[DFT (PBE)] (100)-oriented orthorhombic FeCoNi surface (space group Imm2), film thickness 3.7 Å: surface energy = 2.29 J m⁻²
[WC] Mg2Zn (space group P-62m), (10-10) surface, 9.3 Å film: density of states within about 0.2 eV of the Fermi energy = 0.377 states/eV per atom